Computed values

Compound; System; Theory; Remark; Result
OH⁻ attack on the germanium model cluster GeH(GeH₃)(OH)-H in water with cleavage of the Ge–H bond; 3 further explicit waters, etchant at 1 mol/L, associative path; r2SCAN-D4/SMD//B3LYP-D4; "this method missed its lab check; ωB97M-V's barriers for Ge and SiGe are far above those from measured etch rates"; "largest free energy barrier at 25 °C measured from the reactants or any preceding minimum 104.5 kJ mol⁻¹; log10 of the per-bond transition state theory rate in s⁻¹ at 25 °C in 1 M etchant -5.5"
aqueous cleavage of the Si-F bond of Si(OSiH3)2(OH)-F (a cluster model of fluorinated SiO2) by OH⁻; 3 further explicit waters, etchant at 1 mol/L, an alternative to the lowest path found, associative path; ωB97M-V/SMD//B3LYP-D4; this method missed its lab check; largest free energy barrier at 25 °C measured from the reactants or any preceding minimum 66.1 kJ mol⁻¹
Si–N bond-breaking reaction of water, assisted by H₃PO₄, with the Si(OH)-NH corner unit of a silicon nitride model cage (Si₄(NH)₆, remaining corners bearing H) in aqueous medium; 3 further explicit waters, etchant at 1 mol/L, associative path; r2SCAN-D4/SMD//B3LYP-D4; "this method missed its lab check; ωB97M-V's Si-N barriers are far below those from measured etch rates"; "largest free energy barrier at 25 °C measured from the reactants or any preceding minimum 52.7 kJ mol⁻¹; log10 of the per-bond transition state theory rate in s⁻¹ at 25 °C in 1 M etchant 3.6"
the aqueous cleavage of the Si-O bond of Si(OH)3-OSiH3 (a cluster model of SiO2) by HF; 3 further explicit waters, etchant at 1 mol/L, associative path; ωB97M-V/C-PCM//B3LYP-D4; this method missed its lab check; "largest free energy barrier at 25 °C measured from the reactants or any preceding minimum 67.5 kJ mol⁻¹; log10 of the per-bond transition state theory rate in s⁻¹ at 25 °C in 1 M etchant 1.0"
aqueous-phase Si–N bond scission by F⁻/NH₄⁺ in the SiN_x model cluster Si(NH₂)₃-NH₂; 3 further explicit waters, etchant at 1 mol/L, its parts already together, an alternative to the lowest path found, associative path; LC-ωPBE-D3(BJ)/SMD//B3LYP-D4; "this method missed its lab check; ωB97M-V's Si-N barriers are far below those from measured etch rates"; largest free energy barrier at 25 °C measured from the reactants or any preceding minimum 44.2 kJ mol⁻¹
Si-N bond breaking by H2O (H₃PO₄-assisted, aqueous, Si3N4 cluster model Si(NH₂)₂(OH)-NH₂); 3 further explicit waters, etchant at 1 mol/L, an alternative to the lowest path found, associative path; PBE0-D3(BJ)/SMD//B3LYP-D4; "this method missed its lab check; ωB97M-V's Si-N barriers are far below those from measured etch rates"; largest free energy barrier at 25 °C measured from the reactants or any preceding minimum 35.6 kJ mol⁻¹
the aqueous oxidation of the Si-Sn bond of SiF3-SnH3 (a cluster model of SiGeSn) by HO2⁻; 3 further explicit waters, etchant at 1 mol/L, multistep oxidation; PBE0-D3(BJ)/SMD//B3LYP-D4; "this method missed its lab check; B3LYP-D4 and ωB97M-V disagree, so the saddle may be misplaced"; "Gibbs free energy of activation ΔG‡ at 25 °C for the greatest climb from the reactants or any previously reached minimum (whether or not on the path) 43.4 kJ mol⁻¹; log10 of the per-bond transition state theory rate in s⁻¹ at 25 °C in 1 M etchant 5.2"
HF attack on SiHF₂-H with Si–H cleavage in water; 3 further explicit waters, etchant at 1 mol/L, associative path; r2SCAN-D4/SMD//B3LYP-D4; this method missed its lab check; "largest free energy barrier at 25 °C measured from the reactants or any preceding minimum 35.5 kJ mol⁻¹; log10 of the per-bond transition state theory rate in s⁻¹ at 25 °C in 1 M etchant 6.6"
aqueous-phase oxidation of the germanium–hydrogen bond of Ge(GeH₃)F₂-H, a cluster representing germanium, by peroxyacetic acid; 3 further explicit waters, etchant at 1 mol/L, one-step oxidation; LC-ωPBE-D3(BJ)/SMD//B3LYP-D4; "this method missed its lab check; B3LYP-D4 and ωB97M-V disagree, so the saddle may be misplaced; ωB97M-V's barriers for Ge and SiGe are far above those from measured etch rates"; "largest free energy barrier at 25 °C measured from the reactants or any preceding minimum 162.3 kJ mol⁻¹; log10 of the per-bond transition state theory rate in s⁻¹ at 25 °C in 1 M etchant -15.6"
the aqueous cleavage of the Ge-Si bond of GeH(SiH3)2-SiH3 (a cluster model of SiGe) by F⁻; 3 further explicit waters, etchant at 1 mol/L, direct path with no adduct; LC-ωPBE-D3(BJ)/SMD//B3LYP-D4; "this method missed its lab check; ωB97M-V's barriers for Ge and SiGe are far above those from measured etch rates"; "largest free energy barrier at 25 °C measured from the reactants or any preceding minimum 193.1 kJ mol⁻¹; log10 of the per-bond transition state theory rate in s⁻¹ at 25 °C in 1 M etchant -21.0"
Si–N bond cleavage by aqueous HF₂⁻ in the silicon nitride cluster model Si(NHSiH₃)₂(NH₂)-NH₂; 3 further explicit waters, etchant at 1 mol/L, associative path; LC-ωPBE-D3(BJ)/SMD//B3LYP-D4; "this method missed its lab check; ωB97M-V's Si-N barriers are far below those from measured etch rates"; "largest free energy barrier at 25 °C measured from the reactants or any preceding minimum 35.6 kJ mol⁻¹; log10 of the per-bond transition state theory rate in s⁻¹ at 25 °C in 1 M etchant 6.6"
Si–N bond cleavage by aqueous HF₂⁻ in the silicon nitride cluster model Si(NH₂)₂F-NHSiH₃; 2 further explicit waters, etchant at 1 mol/L, associative path; PBE0-D3(BJ)/SMD//B3LYP-D4; "this method missed its lab check; probably overstates the barrier, as another protonated group would leave first; ωB97M-V's Si-N barriers are far below those from measured etch rates"; "largest free energy barrier at 25 °C measured from the reactants or any preceding minimum 64.1 kJ mol⁻¹; log10 of the per-bond transition state theory rate in s⁻¹ at 25 °C in 1 M etchant 1.6"
the aqueous cleavage of the Si-O bond of Si(NHSiH3)(OSiH3)(OH)-OSiH3 (a cluster model of silicon oxynitride) by HF with H3O⁺; 3 further explicit waters, etchant at 1 mol/L, its parts already together, an alternative to the lowest path found, associative path; ωB97M-V/SMD//B3LYP-D4; this method missed its lab check; largest free energy barrier at 25 °C measured from the reactants or any preceding minimum 46.1 kJ mol⁻¹
low-k OSG Si-C scission by F⁻(aq) with NH₄⁺(aq) (cluster model SiF₃-CH₃); 3 further explicit waters, etchant at 1 mol/L, its parts already together, associative path; ωB97M-V/C-PCM//B3LYP-D4; this method missed its lab check; "largest free energy barrier at 25 °C measured from the reactants or any preceding minimum 127.4 kJ mol⁻¹; log10 of the pseudo-first-order Eyring rate constant per bond in s⁻¹ at 25 °C and 1 mol/L preassociated etchant -9.5"
the aqueous cleavage of the Ge-O bond of GeH3-OH by F⁻; 3 further explicit waters, etchant at 1 mol/L, associative path; ωB97M-V/SMD//B3LYP-D4; "this method missed its lab check; rough, as its top isn't a saddle"; "largest free energy barrier at 25 °C measured from the reactants or any preceding minimum 85.1 kJ mol⁻¹; log10 of the per-bond transition state theory rate in s⁻¹ at 25 °C in 1 M etchant -2.1; log k_2 (Eyring, per bond, k_2 in M⁻¹ s⁻¹, 25 °C, infinite dilution) -2.1"
cleavage of the Si–C bond in Si(CH₂SiH₃)₂F-CH₂SiH₃ (model cluster for SiC or SiCO) by aqueous HF₂⁻; 3 further explicit waters, etchant at 1 mol/L, direct path with no adduct; r2SCAN-D4/SMD//B3LYP-D4; "this method missed its lab check; B3LYP-D4 and ωB97M-V disagree, so the saddle may be misplaced"; "largest free energy barrier at 25 °C measured from the reactants or any preceding minimum 145.8 kJ mol⁻¹; log10 of the per-bond transition state theory rate in s⁻¹ at 25 °C in 1 M etchant -12.7"
Si-O scission by HOAc (aqueous, SiO₂ modeled as the cluster Si(OH)F₂-OSiH₃); 3 further explicit waters, etchant at 1 mol/L, associative path; ωB97M-V/SMD//B3LYP-D4; this method missed its lab check; "largest free energy barrier at 25 °C measured from the reactants or any preceding minimum 72.8 kJ mol⁻¹; log10 of the per-bond transition state theory rate in s⁻¹ at 25 °C in 1 M etchant 0.0; log k_2 (Eyring, per bond, k_2 in M⁻¹ s⁻¹, 25 °C, infinite dilution) 0.0"
the aqueous cleavage of the Ge-F bond of Ge(OH)3-F by OH⁻; 3 further explicit waters, etchant at 1 mol/L, an alternative to the lowest path found, associative path; ωB97M-V/SMD//B3LYP-D4; this method missed its lab check; largest free energy barrier at 25 °C measured from the reactants or any preceding minimum 25.7 kJ mol⁻¹
the aqueous cleavage of the Si-Si bond of Si(SiH3)F2-SiH3 (a cluster model of silicon) by H2F3⁻; 3 further explicit waters, etchant at 1 mol/L, an alternative to the lowest path found, associative path; ωB97M-V/SMD//B3LYP-D4; "this method missed its lab check; rough, as a constrained structure stands in for a saddle"; largest free energy barrier at 25 °C measured from the reactants or any preceding minimum 69.4 kJ mol⁻¹
the aqueous cleavage of the Ge-Si bond of Ge(SiH3)(OH)2-SiH3 (a cluster model of SiGe) by OH⁻ with N(CH3)4⁺; 3 further explicit waters, etchant at 1 mol/L, its parts already together, associative path; PBE0-D3(BJ)/SMD//B3LYP-D4; "this method missed its lab check; ωB97M-V's barriers for Ge and SiGe are far above those from measured etch rates"; "largest free energy barrier at 25 °C measured from the reactants or any preceding minimum 67.3 kJ mol⁻¹; log10 of the pseudo-first-order Eyring rate constant per bond in s⁻¹ at 25 °C and 1 mol/L preassociated etchant 1.0"
oxidative attack of aqueous HO₂⁻ on the In–As bond of the In(OH)₂(H₂O)–AsH₂ cluster model of InAs; 3 further explicit waters, etchant at 1 mol/L, an alternative to the lowest path found, multistep oxidation; PBE0-D3(BJ)/SMD//B3LYP-D4; "this method missed its lab check; the metal has fewer neighbors than in many solids, so may react far more easily than its film; the metal may hold too few waters; ωB97M-V's barriers on metals are below measured ones"; largest free energy barrier at 25 °C measured from the reactants or any preceding minimum 97.7 kJ mol⁻¹
the aqueous cleavage of the Si-Si bond of SiH2F-SiH3 (a cluster model of silicon) by OH⁻; 3 further explicit waters, etchant at 1 mol/L, associative path; ωB97M-V/SMD//B3LYP-D4; "this method missed its lab check; rough, as its top isn't a saddle"; "largest free energy barrier at 25 °C measured from the reactants or any preceding minimum 36.1 kJ mol⁻¹; log10 of the per-bond transition state theory rate in s⁻¹ at 25 °C in 1 M etchant 6.5"
aqueous SiCl₃-Cl + H2O reaction (Si–Cl cleavage assisted by HF); 3 further explicit waters, etchant at 1 mol/L, a second alternative to the lowest path found, associative path; LC-ωPBE-D3(BJ)/SMD//B3LYP-D4; this method missed its lab check; largest free energy barrier at 25 °C measured from the reactants or any preceding minimum 61.3 kJ mol⁻¹
solution-phase Ge–H scission by HF (germanium model cluster GeH₂(GeH₃)–H, water as solvent); 3 further explicit waters, etchant at 1 mol/L, direct path with no adduct; ωB97M-V/SMD//B3LYP-D4; "this method missed its lab check; ωB97M-V's barriers for Ge and SiGe are far above those from measured etch rates"; "largest free energy barrier at 25 °C measured from the reactants or any preceding minimum 145.2 kJ mol⁻¹; log10 of the per-bond transition state theory rate in s⁻¹ at 25 °C in 1 M etchant -12.6; log k_2 (Eyring, per bond, k_2 in M⁻¹ s⁻¹, 25 °C, infinite dilution) -12.6"